r2SCAN run on AuHf2Pd6 [C2/m, no. 12] finished: bare Drude plasma energy = 3.55 eV, lowest bare plasma energy over all polarisations = 3.36 eV, solar-weighted absorptance of an optically thick sample = 46 %, T_lum (film thickness 10 nm) = 22 %, width of the photon-energy range with hyperbolic dispersion = 0.00 eV, mean imaginary part of the interband dielectric function from 800 to 2500 nm = 28
r2SCAN run on ZrRhAu2 [P4/nmm] finished: bare Drude plasma energy = 4.85 eV, lowest bare plasma energy over all polarisations = 4.75 eV, energy of the lowest plasmon mode = 11.69 eV, solar-weighted absorptance of an optically thick sample = 45 %, T_lum (film thickness 10 nm) = 20 %, width of the photon-energy range with hyperbolic dispersion = 0.00 eV
r2SCAN run on CaGe2Ni4Yb [P-6m2, no. 187] finished: bare Drude plasma energy = 4.85 eV, lowest bare plasma energy over all polarisations = 2.64 eV, energy of the lowest plasmon mode = 13.95 eV, plasmonic FOM (−Re ε/Im ε) at 633 nm = 0.43, solar-weighted absorptance of an optically thick sample = 39 %, T_lum (film thickness 10 nm) = 42 %
r2SCAN run on Ni5B2 [C2/c] finished: bare Drude plasma energy = 3.40 eV, lowest bare plasma energy over all polarisations = 3.08 eV, energy of the lowest plasmon mode = 21.64 eV, plasmonic FOM (−Re ε/Im ε) at 633 nm = 0.42, solar-weighted absorptance of an optically thick sample = 38 %, T_lum (film thickness 10 nm) = 31 %
r2SCAN run on Al2Hf2NiPd3 [P3m1, no. 156] finished: bare Drude plasma energy = 4.46 eV, lowest bare plasma energy over all polarisations = 3.18 eV, energy of the lowest plasmon mode = 14.25 eV, solar-weighted absorptance of an optically thick sample = 48 %, T_lum (film thickness 10 nm) = 37 %, width of the photon-energy range with hyperbolic dispersion = 0.00 eV
r2SCAN run on Al3MgPd4 [P4/mmm, no. 123] finished: bare Drude plasma energy = 7.84 eV, lowest bare plasma energy over all polarisations = 7.71 eV, energy of the lowest plasmon mode = 17.42 eV, plasmonic FOM (−Re ε/Im ε) at 633 nm = 4.1, solar-weighted absorptance of an optically thick sample = 24 %, T_lum (film thickness 10 nm) = 68 %
r2SCAN run on MoRh2Zn [P4/mmm, no. 123] finished: bare Drude plasma energy = 6.53 eV, lowest bare plasma energy over all polarisations = 6.35 eV, energy of the lowest plasmon mode = 12.33 eV, solar-weighted absorptance of an optically thick sample = 34 %, T_lum (film thickness 10 nm) = 12 %, width of the photon-energy range with hyperbolic dispersion = 0.00 eV
r2SCAN run on BaInIrSn [R3m, no. 160] finished: bare Drude plasma energy = 4.20 eV, lowest bare plasma energy over all polarisations = 3.46 eV, energy of the lowest plasmon mode = 10.98 eV, plasmonic FOM (−Re ε/Im ε) at 633 nm = 0.58, solar-weighted absorptance of an optically thick sample = 47 %, T_lum (film thickness 10 nm) = 45 %
r2SCAN run on Nb2Ta2Tc [I4/mmm, no. 139] finished: bare Drude plasma energy = 6.68 eV, lowest bare plasma energy over all polarisations = 5.29 eV, energy of the lowest plasmon mode = 14.62 eV, solar-weighted absorptance of an optically thick sample = 36 %, T_lum (film thickness 10 nm) = 18 %, width of the photon-energy range with hyperbolic dispersion = 0.00 eV
r2SCAN run on Ba3Rh2In4 [C2/m] finished: bare Drude plasma energy = 2.57 eV, lowest bare plasma energy over all polarisations = 1.92 eV, energy of the lowest plasmon mode = 10.26 eV, plasmonic FOM (−Re ε/Im ε) at 633 nm = 0.22, solar-weighted absorptance of an optically thick sample = 44 %, T_lum (film thickness 10 nm) = 34 %
r2SCAN run on B4LuNb [P6/mmm, no. 191] finished: bare Drude plasma energy = 4.50 eV, lowest bare plasma energy over all polarisations = 3.55 eV, energy of the lowest plasmon mode = 21.35 eV, solar-weighted absorptance of an optically thick sample = 45 %, T_lum (film thickness 10 nm) = 22 %, width of the photon-energy range with hyperbolic dispersion = 0.00 eV
r2SCAN run on PtRh8 [I4/mmm, no. 139] finished: bare Drude plasma energy = 8.69 eV, lowest bare plasma energy over all polarisations = 8.62 eV, energy of the lowest plasmon mode = 8.87 eV, plasmonic FOM (−Re ε/Im ε) at 633 nm = 1.2, solar-weighted absorptance of an optically thick sample = 16 %, T_lum (film thickness 10 nm) = 11 %
r2SCAN run on anti-ThCr2Si2-type Ce2BiO2 [I4/mmm] finished: bare Drude plasma energy = 3.36 eV, energy of the lowest plasmon mode = 9.96 eV, solar-weighted absorptance of an optically thick sample = 63 %, T_lum (film thickness 10 nm) = 56 %, mean imaginary part of the interband dielectric function from 800 to 2500 nm = 5.1
r2SCAN run on Sr4Zn2Ga [R-3m] finished: bare Drude plasma energy = 2.87 eV, lowest bare plasma energy over all polarisations = 2.58 eV, energy of the lowest plasmon mode = 9.58 eV, plasmonic FOM (−Re ε/Im ε) at 633 nm = 0.79, solar-weighted absorptance of an optically thick sample = 34 %, T_lum (film thickness 10 nm) = 43 %
r2SCAN run on Ba2AuIn5 [Cmcm] finished: bare Drude plasma energy = 2.81 eV, lowest bare plasma energy over all polarisations = 2.50 eV, energy of the lowest plasmon mode = 9.98 eV, plasmonic FOM (−Re ε/Im ε) at 633 nm = 0.16, solar-weighted absorptance of an optically thick sample = 39 %, T_lum (film thickness 10 nm) = 22 %
r2SCAN run on GaScSi [Cmcm, no. 63] finished: bare Drude plasma energy = 5.52 eV, lowest bare plasma energy over all polarisations = 4.06 eV, energy of the lowest plasmon mode = 15.91 eV, solar-weighted absorptance of an optically thick sample = 36 %, T_lum (film thickness 10 nm) = 20 %, width of the photon-energy range with hyperbolic dispersion = 0.00 eV
r2SCAN run on Rh2SiSb [Pmn21] finished: bare Drude plasma energy = 3.68 eV, lowest bare plasma energy over all polarisations = 2.65 eV, energy of the lowest plasmon mode = 19.51 eV, solar-weighted absorptance of an optically thick sample = 52 %, T_lum (film thickness 10 nm) = 23 %, width of the photon-energy range with hyperbolic dispersion = 0.13 eV
r2SCAN run on ordered Hf0.5Ti0.5Ni [P21/m, no. 11] finished: bare Drude plasma energy = 3.31 eV, lowest bare plasma energy over all polarisations = 2.98 eV, energy of the lowest plasmon mode = 15.44 eV, solar-weighted absorptance of an optically thick sample = 42 %, T_lum (film thickness 10 nm) = 21 %, width of the photon-energy range with hyperbolic dispersion = 0.00 eV
r2SCAN run on F9K3Zn2 [P-3m1, no. 164] finished: bare Drude plasma energy = 1.01 eV, lowest bare plasma energy over all polarisations = 0.44 eV, energy of the lowest plasmon mode = 1.31 eV, spectral width of the transmission window above the plasmon = 0.00 eV, solar-weighted absorptance of an optically thick sample = 79 %, T_lum (film thickness 10 nm) = 94 %
r2SCAN run on Sb3Zr4 [I-43d, no. 220] finished: bare Drude plasma energy = 2.52 eV, energy of the lowest plasmon mode = 17.01 eV, plasmonic FOM (−Re ε/Im ε) at 633 nm = 0.06, solar-weighted absorptance of an optically thick sample = 47 %, T_lum (film thickness 10 nm) = 35 %, mean imaginary part of the interband dielectric function from 800 to 2500 nm = 35
r2SCAN run on BaCu4Si2Sr [P-6m2, no. 187] finished: bare Drude plasma energy = 4.43 eV, lowest bare plasma energy over all polarisations = 2.63 eV, energy of the lowest plasmon mode = 11.54 eV, plasmonic FOM (−Re ε/Im ε) at 633 nm = 0.31, solar-weighted absorptance of an optically thick sample = 45 %, T_lum (film thickness 10 nm) = 43 %
r2SCAN run on pentlandite-type Co8RhS8 finished: bare Drude plasma energy = 2.00 eV, energy of the lowest plasmon mode = 4.74 eV, spectral width of the transmission window above the plasmon = 0.00 eV, solar-weighted absorptance of an optically thick sample = 44 %, T_lum (film thickness 10 nm) = 17 %, mean imaginary part of the interband dielectric function from 800 to 2500 nm = 33
r2SCAN+rVV10 run on Ag2Cl6K3 [I4/mmm, no. 139] finished: bare Drude plasma energy = 2.20 eV, lowest bare plasma energy over all polarisations = 0.02 eV, energy of the lowest plasmon mode = 1.49 eV, interband transition threshold = 0.56 eV, spectral width of the transmission window above the plasmon = 0.58 eV, solar-weighted absorptance of an optically thick sample = 79 %
r2SCAN run on ScSe5Y4 [I4/mmm, no. 139] finished: bare Drude plasma energy = 5.55 eV, lowest bare plasma energy over all polarisations = 4.96 eV, energy of the lowest plasmon mode = 2.71 eV, spectral width of the transmission window above the plasmon = 0.00 eV, plasmonic FOM (−Re ε/Im ε) at 633 nm = 2.0, solar-weighted absorptance of an optically thick sample = 32 %
r2SCAN run on Co3Si2Sr [P6/mmm, no. 191] finished: bare Drude plasma energy = 4.12 eV, lowest bare plasma energy over all polarisations = 2.30 eV, energy of the lowest plasmon mode = 16.22 eV, plasmonic FOM (−Re ε/Im ε) at 633 nm = 0.19, solar-weighted absorptance of an optically thick sample = 44 %, T_lum (film thickness 10 nm) = 38 %
r2SCAN run on CuGa2Mg3Y3 [P-62m, no. 189] finished: bare Drude plasma energy = 3.13 eV, lowest bare plasma energy over all polarisations = 1.91 eV, energy of the lowest plasmon mode = 12.90 eV, plasmonic FOM (−Re ε/Im ε) at 633 nm = 0.19, solar-weighted absorptance of an optically thick sample = 40 %, T_lum (film thickness 10 nm) = 22 %
r2SCAN run on CoMo2 [I4/mcm, no. 140] finished: bare Drude plasma energy = 3.56 eV, lowest bare plasma energy over all polarisations = 3.38 eV, energy of the lowest plasmon mode = 10.33 eV, solar-weighted absorptance of an optically thick sample = 37 %, T_lum (film thickness 10 nm) = 12 %, width of the photon-energy range with hyperbolic dispersion = 0.00 eV
r2SCAN run on Cu2RuSc [P4/mmm, no. 123] finished: bare Drude plasma energy = 3.88 eV, energy of the lowest plasmon mode = 13.53 eV, solar-weighted absorptance of an optically thick sample = 41 %, T_lum (film thickness 10 nm) = 15 %, width of the photon-energy range with hyperbolic dispersion = 0.00 eV, mean imaginary part of the interband dielectric function from 800 to 2500 nm = 30
r2SCAN run on Pt2RhTa [Amm2, no. 38] finished: bare Drude plasma energy = 2.00 eV, lowest bare plasma energy over all polarisations = 1.83 eV, solar-weighted absorptance of an optically thick sample = 43 %, T_lum (film thickness 10 nm) = 12 %, width of the photon-energy range with hyperbolic dispersion = 0.00 eV, mean imaginary part of the interband dielectric function from 800 to 2500 nm = 34
r2SCAN run on Al5CaPdPt [Imm2, no. 44] finished: bare Drude plasma energy = 5.12 eV, lowest bare plasma energy over all polarisations = 4.84 eV, energy of the lowest plasmon mode = 15.18 eV, plasmonic FOM (−Re ε/Im ε) at 633 nm = 0.20, solar-weighted absorptance of an optically thick sample = 37 %, T_lum (film thickness 10 nm) = 24 %
r2SCAN run on MgPd2Sb2 [Pmmn, no. 59] finished: bare Drude plasma energy = 4.40 eV, lowest bare plasma energy over all polarisations = 3.72 eV, energy of the lowest plasmon mode = 15.87 eV, plasmonic FOM (−Re ε/Im ε) at 633 nm = 0.52, solar-weighted absorptance of an optically thick sample = 37 %, T_lum (film thickness 10 nm) = 34 %
r2SCAN run on AuCa2NRh [P4/mmm, no. 123] finished: bare Drude plasma energy = 4.96 eV, lowest bare plasma energy over all polarisations = 2.84 eV, energy of the lowest plasmon mode = 3.16 eV, spectral width of the transmission window above the plasmon = 0.00 eV, plasmonic FOM (−Re ε/Im ε) at 633 nm = 0.26, solar-weighted absorptance of an optically thick sample = 40 %